First-principles data

When the (210) surface plane of C15 HoRh2 is calculated with r2SCAN meta-GGA, the surface energy γ is 2.00 J m⁻².
When the (011) surface of Hf3InN (Cmcm) is calculated with GGA-PBEsol, the surface energy γ is 1.89 J m⁻².
We ran r2SCAN meta-GGA on the (0001) surface of Zr8C4O3 (R-3m) and found that its surface energy γ is 1.58 J m⁻².
We ran r2SCAN meta-GGA on the (001) surface plane of Nd3Si6N11 (P4bm) (remark: may be polar) and found that its surface energy γ is 2.23 J m⁻².
We ran r2SCAN meta-GGA on the (041) surface plane of Hf2Cu2Ga3 (Cmcm) and found that its surface energy γ is 1.78 J m⁻².
When the (11-20) surface plane of AlTa11N12 (R32) is calculated with DFT-LDA, the surface energy γ is 2.70 J m⁻².
When the (20-21) surface plane of IrAl3 (P63/mmc) is calculated with r2SCAN meta-GGA, the surface energy γ is 1.42 J m⁻².
We ran r2SCAN meta-GGA on the (110) surface of In2TeO6 (P42/mnm) and found that its surface energy γ is 1.26 J m⁻².
When the (110) surface plane of HfZr4C5 (I4/mmm) is calculated with GGA-PBEsol, the surface energy γ is 1.85 J m⁻².
We ran r2SCAN meta-GGA on the (11-22) surface plane of Ti10Ga3Sb3 (P-62m) and found that its surface energy γ is 1.66 J m⁻².
When the (11-1) surface of Gd24YGa7O48 (Cm) is calculated with r2SCAN meta-GGA (remark: may be polar), the surface energy γ is 1.29 J m⁻².
We ran r2SCAN meta-GGA on the (210) surface plane of CdZn3Se4 (P-43m) and found that its surface energy γ is 0.51 J m⁻².
When the (10-1) surface plane of YZr2N3 (C2/m) is calculated with r2SCAN meta-GGA, the surface energy γ is 1.45 J m⁻².
We ran r2SCAN meta-GGA on the (010) surface plane of HfNb2Re (Immm) and found that its surface energy γ is 2.51 J m⁻².
We ran r²SCAN+rVV10 on the (0001) surface plane of bulk Janus 2H-MoSeS and found that its surface energy γ is 0.21 J m⁻².
We ran r2SCAN meta-GGA on the (10-2) surface plane of Ba2SiSe2S2 (P21/m) and found that its surface energy γ is 0.38 J m⁻².